Simulation summary

When InAl4Sb5 (Cm) is calculated with HSE06, the calculated widest gap near the Fermi level is 1.368 eV and the calculated gap between filled and empty levels is 1.368 eV.
When the (010) face of W2GeSi3 (Cmmm) (11.9 Å film) is calculated with PET-OMAD-S (machine-learned potential), the surface energy is 2.17 J/m2.